DFT results

## amorphous (Hf₀.₈₃Ti₀.₀₉Zr₀.₀₈)O₂
r2SCAN+rVV10 results
remark: a learned potential made the glass
Cahill–Pohl κ_min at 300 K: 0.94 W m⁻¹ K⁻¹
high-temperature limit of the Cahill-Pohl minimum thermal conductivity: 1.0 W m⁻¹ K⁻¹
compressional wave velocity: 4.93 km s⁻¹
transverse speed of sound: 2.55 km s⁻¹

## amorphous Ta61Zr39 oxide
r2SCAN+rVV10 results
remark: a learned potential made the glass
Cahill–Pohl κ_min at 300 K: 0.84 W m⁻¹ K⁻¹
high-temperature limit of the Cahill-Pohl minimum thermal conductivity: 0.92 W m⁻¹ K⁻¹
compressional wave velocity: 4.56 km s⁻¹
transverse speed of sound: 2.39 km s⁻¹

## amorphous Si45C22H22N11 at 2.372 g/cm³
r2SCAN+rVV10 results
remark: a learned potential made the glass
Cahill–Pohl κ_min at 300 K: 1.5 W m⁻¹ K⁻¹
high-temperature limit of the Cahill-Pohl minimum thermal conductivity: 2.0 W m⁻¹ K⁻¹
compressional wave velocity: 8.40 km s⁻¹
transverse speed of sound: 5.13 km s⁻¹

## amorphous Y-Ta-Ti-O (cation ratio Y:Ta:Ti = 39:36:25)
r2SCAN+rVV10 results
remark: a learned potential made the glass
Cahill–Pohl κ_min at 300 K: 0.91 W m⁻¹ K⁻¹
high-temperature limit of the Cahill-Pohl minimum thermal conductivity: 1.0 W m⁻¹ K⁻¹
compressional wave velocity: 4.92 km s⁻¹
transverse speed of sound: 2.53 km s⁻¹

## amorphous Sn-Si-Zn-O (cation ratio Sn:Si:Zn = 70:16:14)
r2SCAN+rVV10 results
remark: a learned potential made the glass
Cahill–Pohl κ_min at 300 K: 0.97 W m⁻¹ K⁻¹
high-temperature limit of the Cahill-Pohl minimum thermal conductivity: 1.1 W m⁻¹ K⁻¹
compressional wave velocity: 5.27 km s⁻¹
transverse speed of sound: 2.73 km s⁻¹

## amorphous SiB₀.₆₆₇ (1.956 g/cc)
r2SCAN+rVV10 results
remark: a learned potential made the glass
Cahill–Pohl κ_min at 300 K: 1.1 W m⁻¹ K⁻¹
high-temperature limit of the Cahill-Pohl minimum thermal conductivity: 1.4 W m⁻¹ K⁻¹
compressional wave velocity: 7.71 km s⁻¹
transverse speed of sound: 4.79 km s⁻¹

## amorphous Al₁₃.₉Si₁₃.₂Y₁₁.₆O₅₄.₅N₆.₇
r2SCAN+rVV10 results
remark: a learned potential made the glass
Cahill–Pohl κ_min at 300 K: 1.1 W m⁻¹ K⁻¹
high-temperature limit of the Cahill-Pohl minimum thermal conductivity: 1.3 W m⁻¹ K⁻¹
compressional wave velocity: 6.39 km s⁻¹
transverse speed of sound: 3.43 km s⁻¹

## amorphous Hf₃₄.₅Al₄.₇O₃₀.₄N₃₀.₄
r2SCAN+rVV10 results
remark: a learned potential made the glass
Cahill–Pohl κ_min at 300 K: 0.94 W m⁻¹ K⁻¹
high-temperature limit of the Cahill-Pohl minimum thermal conductivity: 1.1 W m⁻¹ K⁻¹
compressional wave velocity: 5.03 km s⁻¹
transverse speed of sound: 2.62 km s⁻¹

## amorphous Al84Nb16 oxide
r2SCAN+rVV10 results
remark: a learned potential made the glass
Cahill–Pohl κ_min at 300 K: 1.4 W m⁻¹ K⁻¹
high-temperature limit of the Cahill-Pohl minimum thermal conductivity: 1.8 W m⁻¹ K⁻¹
compressional wave velocity: 7.45 km s⁻¹
transverse speed of sound: 4.10 km s⁻¹

## amorphous Al-B-Ca-Si-O (cation ratio Al:B:Ca:Si = 39:22:20:19)
r2SCAN+rVV10 results
remark: a learned potential made the glass
Cahill–Pohl κ_min at 300 K: 1.2 W m⁻¹ K⁻¹
high-temperature limit of the Cahill-Pohl minimum thermal conductivity: 1.4 W m⁻¹ K⁻¹
compressional wave velocity: 6.26 km s⁻¹
transverse speed of sound: 3.48 km s⁻¹

## amorphous Zr-Al-Ti-O (cation ratio Zr:Al:Ti = 77:12:11)
r2SCAN+rVV10 results
remark: a learned potential made the glass
Cahill–Pohl κ_min at 300 K: 1.1 W m⁻¹ K⁻¹
high-temperature limit of the Cahill-Pohl minimum thermal conductivity: 1.3 W m⁻¹ K⁻¹
compressional wave velocity: 6.24 km s⁻¹
transverse speed of sound: 3.22 km s⁻¹

## amorphous Si86N14 at 2.344 g/cm³
r2SCAN+rVV10 results
remark: a learned potential made the glass
Cahill–Pohl κ_min at 300 K: 1.1 W m⁻¹ K⁻¹
high-temperature limit of the Cahill-Pohl minimum thermal conductivity: 1.4 W m⁻¹ K⁻¹
compressional wave velocity: 7.90 km s⁻¹
transverse speed of sound: 4.59 km s⁻¹

## amorphous In₃₄.₄O₅₈.₆Zn₇
r2SCAN+rVV10 results
remark: a learned potential made the glass
Cahill–Pohl κ_min at 300 K: 0.88 W m⁻¹ K⁻¹
high-temperature limit of the Cahill-Pohl minimum thermal conductivity: 0.98 W m⁻¹ K⁻¹
compressional wave velocity: 4.96 km s⁻¹
transverse speed of sound: 2.42 km s⁻¹

## amorphous Sb-S-As (32 at.% S and 8 at.% As, balance Sb)
r2SCAN+rVV10 results
remark: a learned potential made the glass; its conductivities tend to be high
Cahill–Pohl κ_min at 300 K: 0.31 W m⁻¹ K⁻¹
high-temperature limit of the Cahill-Pohl minimum thermal conductivity: 0.32 W m⁻¹ K⁻¹
compressional wave velocity: 2.58 km s⁻¹
transverse speed of sound: 1.41 km s⁻¹

## amorphous Si-Al-Li-O (cation ratio Si:Al:Li = 59:33:8)
r2SCAN+rVV10 results
remark: a learned potential made the glass; the cells have voids
Cahill–Pohl κ_min at 300 K: 1.1 W m⁻¹ K⁻¹
high-temperature limit of the Cahill-Pohl minimum thermal conductivity: 1.4 W m⁻¹ K⁻¹
compressional wave velocity: 6.36 km s⁻¹
transverse speed of sound: 3.70 km s⁻¹

## amorphous Si-Mg-Al-Zr-O (cation ratio Si:Mg:Al:Zr = 46:22:17:15)
r2SCAN+rVV10 results
remark: a learned potential made the glass
Cahill–Pohl κ_min at 300 K: 1.1 W m⁻¹ K⁻¹
high-temperature limit of the Cahill-Pohl minimum thermal conductivity: 1.3 W m⁻¹ K⁻¹
compressional wave velocity: 5.95 km s⁻¹
transverse speed of sound: 3.42 km s⁻¹

## amorphous Ta-Si-O (cation ratio Ta:Si = 76:24)
r2SCAN+rVV10 results
remark: a learned potential made the glass
Cahill–Pohl κ_min at 300 K: 0.77 W m⁻¹ K⁻¹
high-temperature limit of the Cahill-Pohl minimum thermal conductivity: 0.83 W m⁻¹ K⁻¹
compressional wave velocity: 4.14 km s⁻¹
transverse speed of sound: 2.34 km s⁻¹

## amorphous Hf₂₉.₃Zr₆.₆Y₂.₇O₃₂.₅N₂₈.₉
r2SCAN+rVV10 results
remark: a learned potential made the glass
Cahill–Pohl κ_min at 300 K: 0.92 W m⁻¹ K⁻¹
high-temperature limit of the Cahill-Pohl minimum thermal conductivity: 1.0 W m⁻¹ K⁻¹
compressional wave velocity: 5.03 km s⁻¹
transverse speed of sound: 2.61 km s⁻¹

## amorphous Sb-Te-Ge (32 at.% Te and 19 at.% Ge, balance Sb)
r2SCAN+rVV10 results
remark: a learned potential made the glass; its conductivities tend to be high
Cahill–Pohl κ_min at 300 K: 0.30 W m⁻¹ K⁻¹
high-temperature limit of the Cahill-Pohl minimum thermal conductivity: 0.30 W m⁻¹ K⁻¹
compressional wave velocity: 2.56 km s⁻¹
transverse speed of sound: 1.45 km s⁻¹

## amorphous Sn-In-W-O (cation ratio Sn:In:W = 60:20:20)
r2SCAN+rVV10 results
remark: a learned potential made the glass
Cahill–Pohl κ_min at 300 K: 0.88 W m⁻¹ K⁻¹
high-temperature limit of the Cahill-Pohl minimum thermal conductivity: 0.97 W m⁻¹ K⁻¹
compressional wave velocity: 4.65 km s⁻¹
transverse speed of sound: 2.49 km s⁻¹

## amorphous Zn-Ga-Sn-W-O (cation ratio Zn:Ga:Sn:W = 42:30:14:14)
r2SCAN+rVV10 results
remark: a learned potential made the glass
Cahill–Pohl κ_min at 300 K: 0.89 W m⁻¹ K⁻¹
high-temperature limit of the Cahill-Pohl minimum thermal conductivity: 0.98 W m⁻¹ K⁻¹
compressional wave velocity: 4.67 km s⁻¹
transverse speed of sound: 2.41 km s⁻¹

## amorphous As-Se-S (38 at.% Se and 17 at.% S, balance As)
r2SCAN+rVV10 results
remark: a learned potential made the glass; its conductivities tend to be high
Cahill–Pohl κ_min at 300 K: 0.28 W m⁻¹ K⁻¹
high-temperature limit of the Cahill-Pohl minimum thermal conductivity: 0.29 W m⁻¹ K⁻¹
compressional wave velocity: 2.32 km s⁻¹
transverse speed of sound: 1.23 km s⁻¹

## amorphous Al₂₂.₃Mg₁₂.₇Y₈.₈O₅₀N₆.₂
r2SCAN+rVV10 results
remark: a learned potential made the glass
Cahill–Pohl κ_min at 300 K: 1.2 W m⁻¹ K⁻¹
high-temperature limit of the Cahill-Pohl minimum thermal conductivity: 1.5 W m⁻¹ K⁻¹
compressional wave velocity: 7.01 km s⁻¹
transverse speed of sound: 3.78 km s⁻¹

## amorphous Se-Ge-Te (35 at.% Ge and 27 at.% Te, balance Se)
r2SCAN+rVV10 results
remark: a learned potential made the glass; its conductivities tend to be high
Cahill–Pohl κ_min at 300 K: 0.26 W m⁻¹ K⁻¹
high-temperature limit of the Cahill-Pohl minimum thermal conductivity: 0.27 W m⁻¹ K⁻¹
compressional wave velocity: 2.28 km s⁻¹
transverse speed of sound: 1.26 km s⁻¹